First-principles data

We ran rev-vdW-DF2 on the band of the antisymmetric Si-O stretch of O bonded to two Si (one mode per cell) at the reacting site after the step O-H* + SiMe3(NMe2) → O-SiMe3* + HNMe2 on dried a-SiO2 with strained, exposed Si and 1.4 × 10¹⁴ free OH groups per cm² (A_cell = 1.5 nm²) (remark: not checked against measurements; one small patch, and a learned potential made the glass; the product may have lower forms) and found that its IIR per cell (E ⊥ surface) is 140 km/mol.

When the band of the Si-H stretch of SiH bonded to three Si (one mode per cell) at the reacting site after the step SiH3CH3(g) → SiH2CH3* + H* (at the two atoms of one dimer (bare Si and bare Si)) on silicon (001) (clean, 2x1 reconstruction) (A_cell = 2.4 nm²) is calculated with PBEsol (remark: not checked against measurements; the product may have lower forms; rough, from few k-points), the in-plane IR intensity per cell (x + y) is 9.7 km/mol.

We ran r2SCAN+rVV10 on the band of the rock of NH2 bonded to Si (4 modes per cell) at the reacting site before the step N-H* + SiMe3(NMe2) → N-SiMe2(NMe2)* + CH4 on β-Si3N4(0001) surface terminated with 6.0 NH2 and 6.0 NH per nm² (A_cell = 1.5 nm²) (remark: not checked against measurements) and found that its IIR per cell (E ⊥ surface) is 5.7 km/mol.

We ran r2SCAN+rVV10 on the band of the torsion of OH bonded to Ge (the higher in wavenumber of 2 such; one mode per cell) at the reacting site after the step O-H* + Hf(NEtMe)4 → O-Hf(NEtMe)3* + HNEtMe on Ge(100)-(2×1), with one OH and one H on each dimer, and every OH on the same side of the row (1.3 nm² cell) (remark: not checked against measurements; this method's intensities are noisy on Si and Ge, and weak ones by twofold or more; the product may have lower forms) and found that its IIR per cell (E ⊥ surface) is 0.2 km/mol.

We ran PBEsol on the band of the bend of NH bonded to three Al (the lower in wavenumber of 2 such; 2 modes per cell) at the reacting site before the step N-H* + SiMe3(NMe2) → N-SiMe3* + HNMe2 on NH2/H-terminated AlN(10-10) (one NH2 on each surface Al, one H on each surface N) (A_cell = 0.9 nm²) (remark: not checked against measurements; rough, from few k-points) and found that its in-plane IR intensity per cell (x + y) is 720 km/mol.

We ran PBEsol on the band of the C-H stretch of CH3 bonded to N (the 3rd highest in wavenumber of 3 such; one mode per cell) at the reacting site after the step SiMe3(NMe2) → SiMe3* + NMe2* on bare monoclinic HfO2(-111) (1.3 nm² cell) (remark: not checked against measurements; the product may have lower forms) and found that its IIR per cell (E ⊥ surface) is 8.2 km/mol.

We ran r2SCAN+rVV10 on the band of the Al-O stretch of O bonded to two Al and Hf (mixed with the skeletal bend at Al bonded to six O; one mode per cell) at the reacting site after the step HfCl4 → HfCl3* + Cl* on pristine α-Al2O3(0001) (A_cell = 1.4 nm²) (remark: not checked against measurements; the product may have lower forms; less sure, as it couples to atoms that were held) and found that its IIR per cell (E ⊥ surface) is 60 km/mol.